DFT results

ωB97M-V//ωB97X-D3(BJ) gives the gas-phase dissociative electron attachment e⁻ + OsMe4 → OsMe3 + CH3⁻ (remark: not checked against measurements) a 0 K thermochemical limit for the reaction of 2.86 eV.